Simulation summary

Compound; Space group; Theory; ρ_calc [g/cm^3]; Formation energy ΔEcp relative to the most competing phases [meV per atom]; E_coh [eV per atom]
VBi₃O₇; No. 2; r²SCAN; 7.63; -18; 4.62